Simulation summary

## Al2BiAsTe4 (P2/m)
BEEF-vdW results
DOS near E_F (about ±0.2 eV): 0.431 states/eV per atom